Formula  Space group  System  Method  Result  lab value
ScAg2Al  Fm-3m  (110) surface  r2SCAN+rVV10  specific surface energy 1.5 J/m²  -
rock-salt cerium monosulfide(100) surface  -  -  DFT (PBE)  work function Φ 2.3 eV  CeS (phase not stated): work function = 3.95 eV (1700 K, thermionic emission)
CsLiH2  Cmce  -  hybrid DFT (HSE06)  computed smallest valence-to-conduction band separation at the same k-point 4.36 eV  -
Cs2EuBr4  I4/mmm  -  PBEsol with Hubbard-I f levels  computed Hubbard-I band gap, where it vanishes or is determined by a 4f level 2.8 eV  -